Within DFT-PBE, the SnS(010) surface in Pnma, orthorhombic (6.0 Å film) is found to have an electron affinity (EA) of 4.17 eV. Experiment gives SnS (Pnma) an electron affinity of 3.65 eV (single crystal, 300 K, XPS and IPES).
Within DFT-PBEsol, the point defect O_i⁰ in ordered Sn0.25Si0.75 in P-4m2, tetragonal (32-atom cell) is found to have a largest displacement magnitude among host-lattice atoms of 0.489 Å.
Pb substituting for Li in LiAgO in P-42m (1 in 8) was studied in optB86b-vdW, where its computed largest eigenvalue gap in the neighborhood of the Fermi level equals 0.812 eV and its computed energy gap between occupied and unoccupied states equals 0.000 eV.
Within DFT-PBE, the point defect Mn_Cu (site 1 of 2) in ordered CuIn0.5Ga0.5S2 in I-4, tetragonal (1 in 8) is found to have a unit-cell edge length a of 5.510 Å, a lattice constant c of 11.03 Å, a ⟨d_NN⟩ (dopant site, 4-fold coordination) of 2.385 Å and a volume change per atom of 1.454 %.
the fluorite-type CoSi2(111) surface in Fm-3m, cubic (18.4 Å film) was studied in DFT-PBE (remark: doubtful: it includes the strain energy of another functional's geometry), where its surface energy γ equals 1.48 J m⁻².
ScGaAlInO6 in R3, rhombohedral was studied in SevenNet-l3i5 (machine-learned potential), where its elastic tensor component C44 equals 71.02 GPa, its frequency of the highest optical mode at Γ in the computed cell equals 641.6 1/cm, its ScGaAl2O6–ScGaIn2O6 mixing energy (R3 endmembers as reference) equals 15.26 meV per atom, its Poisson's ratio ν_H in the Hill approximation equals 0.300, its polycrystalline longitudinal elastic wave velocity v_l equals 7.070 km s⁻¹ and its transverse sound velocity v_t of the polycrystalline aggregate equals 3.778 km s⁻¹.
Within MACE-MPA-0+D3(BJ) (machine-learned potential), the point defect P_Sb in AlSb in F-43m, cubic (1 in 16) is found to have a substitutional energy of -0.64 eV.
Within PET-MAD-S 1.6 (machine-learned potential), Sc3Al2N5 in Immm is found to have a Debye temperature from elastic constants of 958.2 K.